Simulation summary

Formula  System  Functional  Remark  Anisotropic ¹⁸⁷Re hyperfine constant b (A∥ = a + 2b) [MHz]
monoclinic hafnium oxide  rhenium dopant on a hafnium site, charge +2, spin 1/2, about C1 symmetry, nucleus: Re with 7 O at 1.86 to 2.20 Å, part of the defect and with the most spin  r²SCAN on HSE06 geometries  transition-metal guests' couplings missed their lab check; the orbital term is left out, and may be large  218